Computed values

DFT (r2SCAN) gives NdOs2 (P63/mmc) a ΔH_f of -0.13 eV atom⁻¹.